DFT-r2SCAN gives ScMg3Ag (C2/m) a Mg–Ag nearest-neighbor distance of 2.75 Å and a Sc–Ag nearest-neighbor distance of 3.00 Å.
r2SCAN+rVV10 predicts that Ho₂SiAt₂ (R3̄m, no. 166) has a Ho–Si nearest-neighbor distance of 2.87 Å and a Ho–At nearest-neighbor distance of 3.21 Å.
DFT-r2SCAN predicts that SrMgZn₂Ge₂ (P3̄m1, no. 164) has a Zn–Ge nearest-neighbor distance of 2.49 Å, a Mg–Zn nearest-neighbor distance of 2.88 Å and a Sr–Ge nearest-neighbor distance of 3.25 Å.
DFT-r2SCAN gives YMg₄Ag₂ (P4₂/mnm, no. 136) a Mg–Ag nearest-neighbor distance of 2.74 Å and an Y–Ag nearest-neighbor distance of 3.28 Å.
DFT-r2SCAN predicts that Cu₄AgZn₈ (I4/mmm, no. 139) has a smallest copper–copper separation d_min of 2.47 Å, a Cu–Zn nearest-neighbor distance of 2.47 Å and an Ag–Zn nearest-neighbor distance of 2.88 Å.
DFT-r2SCAN gives Nb2Pd3Se8 (Pbam) a Pd–Se nearest-neighbor distance of 2.44 Å and a Nb–Se nearest-neighbor distance of 2.56 Å.
r2SCAN+U gives Cu5(SeO3)4Cl2 (P21/c) a Se–O nearest-neighbor distance of 1.69 Å, a Cu–O nearest-neighbor distance of 1.91 Å and a Cu–Cl nearest-neighbor distance of 2.29 Å.
r2SCAN+U gives Mn(PO₄)F (P1̄, no. 2) a P–O nearest-neighbor distance of 1.53 Å, a Mn–O nearest-neighbor distance of 1.85 Å and a Mn–F nearest-neighbor distance of 1.88 Å.